{"formula": "amorphous ZnSnO3", "case": "reaction Sn-O + H2 → Sn-H + H-O of one molecule with one Sn-O bond, at one 2.09 Å bond picked as typical, with the attacked Sn bonded to 6 O, and the leaving O to 2 Sn and 1 Zn at angles of 98° and 108° to the bond, with the molecule beside it, before it reacts", "xc": "r²SCAN+rVV10", "remark": "a learned potential made the glass", "d(Sn–O) between the attacked and leaving atoms [Å]": 2.10, "Sn–H distance (attacked atom to the molecule's attacking atom) [Å]": 3.35, "distance between the molecule's attacking and transferred hydrogen atoms [Å]": 0.75, "O···H distance (leaving atom to transferred atom) [Å]": 1.99}